Computed values

HSE06 run on Rb2KNb3O9 (P3m1) finished: energy of mixing from KNbO3 and RbNbO3 in the R3m structure = 2.375 meV/atom
LDA run on intermetallic CaAuZn3 (C2/c), In_{Au} defect, 1 in 6 finished: density of states within about 0.4 eV of the Fermi level = 0.447 states/eV per atom
r²SCAN run on LiRhSe2 (lithium rhodium selenide) (P-3m1) finished: onset of strong absorption (10 per μm) = 1.149 eV, reflectance at 589 nm = 44.45 %, extinction coefficient at 589 nm = 2.128, refractive index at 193 nm = 2.122
r²SCAN run on Cd5SSe4 (I-4m2) finished: lattice constant a = 4.302 Å, lattice constant c = 30.38 Å
HSE06 run on Y3IrO (yttrium iridium oxide) (Cmcm), (100) slab, 5.5 Å film (remark: doubtful: it includes the strain energy of another functional's geometry) finished: surface energy = 1.22 J/m²
GGA-PBEsol run on Ga4AlSb5 (gallium aluminum antimonide) (I-4m2) finished: shear modulus (Hill average) = 30.91 GPa, Young's modulus (Hill average) = 77.42 GPa, elastic constant C11 = 98.73 GPa, elastic constant C12 = 19.85 GPa, elastic constant C13 = 37.75 GPa
r²SCAN run on Si3GeSn2 (P3m1) finished: lattice constant a = 4.103 Å, lattice constant c = 20.62 Å
r²SCAN run on Y2Ir3Zn (R-3m), neutral Ir vacancy, 24-atom cell finished: density of states within about 0.4 eV of the Fermi level = 0.622 states/eV per atom